Computed values

| Crystal | Space group | Case | experimental value | Method | Remark | Result |
|---|---|---|---|---|---|---|
| MnPd3 | Pm-3m | on the lattice of MnNi3 | unstrained MnPd3 (long-period Cu3Au-type superlattice, I4/mmm): ordered moment 4.1 μB (powder, for Mn, neutron diffraction) | DFT (r2SCAN) | - | electronic DOS in a window of about ±0.2 eV centered on the Fermi energy 0.744 states/eV per atom; average v$_{F}$ 4.024 10⁵ m/s; spin polarisation in the vicinity of the Fermi level 5.08 %; largest single-site spin moment (m$_{max}$) 3.774 μ_B |
| CaAlNi$_{4}$ | F$\bar{4}$3m | fixed CaMgNi$_{4}$ cell | - | DFT-LDA | - | electronic DOS in a window of about ±0.2 eV centered on the Fermi energy 0.788 states/eV per atom |
| Zr$_{2}$MoRh | Fm$\bar{3}$m | - | - | r2SCAN+rVV10+SOC | - | electronic DOS in a window of about ±0.2 eV centered on the Fermi energy 0.752 states/eV per atom; average v$_{F}$ 4.229 10⁵ m/s |
| Al$_{3}$B$_{2}$NAs$_{4}$ | R3m | - | - | hybrid DFT (HSE06) | - | electronic DOS in a window of about ±0.2 eV centered on the Fermi energy 0.023 states/eV per atom |
| Ag₂Fe₂S₃Te | C2 | - | - | DFT-LDA | not the ground state; doubtful | electronic DOS in a window of about ±0.2 eV centered on the Fermi energy 0.664 states/eV per atom |
| BaAu$_{3}$Si | Pm$\bar{3}$m | - | - | OFR2 | - | electronic DOS in a window of about ±0.2 eV centered on the Fermi energy 0.316 states/eV per atom; energy relative to the I4mm phase 75.71 meV per atom |
| GeSi$_{6}$C | R3m | external pressure of 15 GPa | - | HSE12s+SOC | - | electronic DOS in a window of about ±0.2 eV centered on the Fermi energy 0.017 states/eV per atom |
| MgRu2Al3 | P4/mmm | - | - | WC | - | electronic DOS in a window of about ±0.2 eV centered on the Fermi energy 0.234 states/eV per atom |